DFT results

rev-vdW-DF2 run on SiH3Cl adsorbed on Si-terminated tetragonal MoSi2(112) precovered with 4.0 N(CH3)2 per nm², supercell area of 1.24 nm² finished: Si-H bond length within the adsorbate = 1.49 Å, Si-Cl bond length within the adsorbate = 2.07 Å